Computed values

1. perovskite SrTiO3:Ba,Hf (1 Ba_Sr + 1 Hf_Ti per 8 f.u.), one quasi-random cell, stress-free, space group R3, pseudocubic axes a ≤ b ≤ c, single domain at 0 K and fixed strain: LDA (remark: the same calculation in r2SCAN+rVV10 missed its lab check; the cell is polar, so this may be a frozen ferroelectric's response; omits the quantum motion that keeps real SrTiO3 non-polar) ⟨εs⟩ 116, static κ along the a axis 116, static dielectric constant along b 116, static dielectric tensor component εcc 116
2. a (001) superlattice of rock-salt MgO and ZnO, 2 and 2 cation planes in turn, stress-free, space group P4/nmm, pseudocubic axes a ≤ b, single domain at 0 K and fixed strain: r2SCAN+rVV10 with PBEsol's Born charges and ε∞ (remark: not checked against measurements; r2SCAN+rVV10 misses the rise in permittivity seen in real (Be,Mg)O films) ⟨εs⟩ 14.3, out-of-plane static relative permittivity 13.5, static κ along the a axis 14.7, static dielectric constant along b 14.7, static dielectric tensor component εcc 13.5
3. Ruddlesden-Popper Sr5Ti4O13 with 1 Al_Ti + 1 Nb_Ti in a supercell of 2 formula units, most stable configuration found, fully relaxed (zero stress), space group C2, RP cell axes ordered a ≤ b, single domain, clamped, 0 K: PBEsol (remark: the same calculation in r2SCAN+rVV10 missed its lab check) ⟨εs⟩ 168, static κ along the a axis 233, static dielectric constant along b 237, static dielectric tensor component εcc 34.2
4. polar orthorhombic (Pca21) HfO2 with La on 12.5% of the cation sites and compensating vacancies on 3.12% of the O sites, with the dopants filling adjacent cation planes in turn, normal to the polar phase's a axis, stress-free, Hf28La4O62 cell: r²SCAN orientationally averaged static dielectric constant, clamped cell 24.1, static dielectric constant for E ∥ a (long axis), clamped cell 20.9, clamped static relative permittivity along b 26.0, εc at fixed strain (static, polar axis) 25.4
5. B1-MgO/B1-ZnO (111) superlattice, (m, n) = (2, 1) cation planes, relaxed to stress σ = 0, SG P-3m1, pc axes a ≤ b ≤ c, single domain, T = 0 K, const. strain: r2SCAN+rVV10 with PBEsol's Born charges and ε∞ (remark: not checked against measurements; r2SCAN+rVV10 misses the rise in permittivity seen in real (Be,Mg)O films) ⟨εs⟩ 12.5, out-of-plane static relative permittivity 11.8, static κ along the a axis 12.5, static dielectric constant along b 12.5, static dielectric tensor component εcc 12.5
6. silver-doped tetragonal Hf0.5Zr0.5O2 (space group P42/nmc) with Ag on 6.25% of its cation sites and compensating vacancies on 4.69% of its O sites, unstressed, disorder represented by a single Hf15Zr15Ag2O61 quasirandom cell: LDA (remark: the same calculation in r2SCAN+rVV10 missed its lab check; the tetragonal cell is distorted, and is tetragonal only on average) orientationally averaged static dielectric constant, clamped cell 28.3, lowest principal static dielectric constant at constant strain 26.1, intermediate principal clamped static permittivity ε^S 28.2, largest eigenvalue of the static dielectric tensor at fixed strain 30.5
7. BaTiO3 perovskite (2 N_O + 1 O vacancy per 8 f.u.), lowest-energy config. found, stress = 0, SG P1, pseudocubic a ≤ b ≤ c, single domain, 0 K, const. strain: LDA (remark: the same calculation in r2SCAN+rVV10 missed its lab check; a very soft mode makes the permittivity uncertain along one axis; functionals disagree over twofold along one direction; the cell is polar, so this may be a frozen ferroelectric's response) ⟨εs⟩ 319, static κ along the a axis 830, static dielectric constant along b 80.6, static dielectric tensor component εcc 49.4
8. Sr,Ta-codoped polar orthorhombic HfO2 (Pca2₁) with 3.12% Sr and 6.25% Ta on the cation sites, unstressed, disorder represented by a single Hf29Ta2SrO64 quasirandom cell: r²SCAN orientationally averaged static dielectric constant, clamped cell 22.6, static dielectric constant for E ∥ a (long axis), clamped cell 20.1, clamped static relative permittivity along b 25.1, εc at fixed strain (static, polar axis) 22.8
9. Mg,Ta-codoped polar orthorhombic ZrO2 (Pca2₁) with 6.25% Mg and 12.5% Ta on the cation sites, unstressed, disorder represented by a single Zr26Ta4Mg2O64 quasirandom cell: LDA orientationally averaged static dielectric constant, clamped cell 25.3, static dielectric constant for E ∥ a (long axis), clamped cell 21.7, clamped static relative permittivity along b 27.7, εc at fixed strain (static, polar axis) 26.4
10. m-phase HfO2 (P21/c) containing yttrium at 6.25% and molybdenum at 3.12% of all cations, unstressed, disorder represented by a single Hf29Y2MoO64 quasirandom cell: r2SCAN+rVV10 orientationally averaged static dielectric constant, clamped cell 18.1, lowest principal static dielectric constant at constant strain 14.6, intermediate principal clamped static permittivity ε^S 19.0, largest eigenvalue of the static dielectric tensor at fixed strain 20.9
11. polar orthorhombic (Pca21) Hf0.5Zr0.5O2 with Gd on 12.5% of the cation sites, Si on 6.25% of the cation sites and compensating vacancies on 3.12% of the O sites, stress-free, one quasi-random Hf13Zr13Gd4Si2O62 cell: r²SCAN (remark: a more distorted form of the stress-free polar phase is lower) orientationally averaged static dielectric constant, clamped cell 26.3, static dielectric constant for E ∥ a (long axis), clamped cell 21.4, clamped static relative permittivity along b 26.8, εc at fixed strain (static, polar axis) 30.6
12. Al,V-codoped polar orthorhombic HfO2 (Pca2₁) with 9.38% Al and 9.38% V on the cation sites, unstressed, disorder represented by a single Hf26Al3V3O64 quasirandom cell: r2SCAN+rVV10 (remark: linear only in small fields) orientationally averaged static dielectric constant, clamped cell 35.9, static dielectric constant for E ∥ a (long axis), clamped cell 38.3, clamped static relative permittivity along b 29.3, εc at fixed strain (static, polar axis) 40.2